Ti3B4(010) (Immm), 6.5 Å slab by r²SCAN -> E_surf 3.8 J/m²
HoCuS2 (Pnma) by HSE06 (remark: not the ground state) -> largest single-site spin moment (m_max) 3.992 μ_B
Y3AlN(110) (Cmcm), 6.8 Å slab by r²SCAN -> work function φ 2.5 eV
NbMoN (P3m1), neutral Nb interstitial, 27-atom cell by MS-PBEl -> mean density of states in a window of roughly ±0.4 eV centred on E_F 0.500 states/eV per atom
Ba8La (I4/mmm) by r²SCAN -> formation enthalpy 0.1 eV/atom
Co4Pt5Zn (P4/mmm) by MACE-MPA-0 (machine-learned potential) -> average volume per atom 14 Å3/atom
Ag2GaAl6(100) (C2/m), 16.9 Å slab by PET-MAD-S 1.6 (machine-learned potential) (remark: doubtful) -> E_surf 1.1 J/m²
In2GaAs2Sb (P-3m1), Ge_Ga defect, 1 out of 4 by r²SCAN -> mean density of states in a window of roughly ±0.4 eV centred on E_F 0.439 states/eV per atom
TiMo3Se7Te (P1), Bi_Se defect (site 3 of 7), 1 out of 14 by r2SCAN+rVV10+SOC -> mean density of states in a window of roughly ±0.4 eV centred on E_F 0.470 states/eV per atom
CaMgSb2(100) (Pmmn), 4.4 Å slab by PBEsol -> ionization energy 4.4 eV
CePtSi(100) (I41md), 4.1 Å slab by PBEsol -> mean density of states in a window of roughly ±0.2 eV centred on E_F 2.906 states/eV per atom
Zn4P6N12O (I-43m), Sb_P defect, 1 out of 12 by PBEsol+D3(BJ) -> calculated widest gap in the density of states around E_F 2.911 eV, calculated HOMO-LUMO gap 2.911 eV
Y6PAs5 (C2/m), Ba_Y defect (site 1 of 2), 1 out of 18 by PBEsol -> mean density of states in a window of roughly ±0.4 eV centred on E_F 0.199 states/eV per atom
MgY2Ni9 (R3m) by HSE06 -> average volume per atom 14 Å3/atom
Pb4SSe2Te(11-20) (R3m), 10.8 Å slab by revTPSS -> ionization energy 4.6 eV
RhCoPt2(11-20) (R-3m), 6.7 Å slab by HSE06 -> mean density of states in a window of roughly ±0.2 eV centred on E_F 0.333 states/eV per atom, spin polarization P close to the Fermi level -27.56 %, largest single-site spin moment (m_max) 2.402 μ_B
MgScCu2Ga2(11-20) (P-3m1), 8.5 Å slab by r²SCAN -> mean NN distance 2.562 Å, slab thickness between the outermost nuclei 6.488 Å, shortest interatomic contact 2.438 Å
CaCo4In6 (I-42m) by HISS -> calculated band gap 0.0 eV
Ca2La2Ru (P2/m), Ir_Ru defect, 1 out of 6 by r²SCAN -> mean density of states in a window of roughly ±0.4 eV centred on E_F 0.902 states/eV per atom
Ag2CuAlSe4 (I-4) by PBEsol -> lattice constant a 5.760 Å, cell length c 11.15 Å
K2TlAgH4 (Imm2) by PET-MAD-S 1.6 (machine-learned potential) -> elastic Debye temperature θ_D 243.2 K
nine-layer rhombohedral barium ruthenate, Y_Ba defect (site 2 of 2), 1 out of 6 by PBEsol -> substitution energy -0.4 eV
wolframite-type scandium niobate, Gd_Sc defect, 1 out of 4 by r²SCAN -> cell spin magnetic moment 7 μ_B, largest single-site spin moment (m_max) 6.815 μ_B
Tl2Pb2Se3(110) (C2/m), 4.1 Å slab by r²SCAN -> E_surf 0.3 J/m²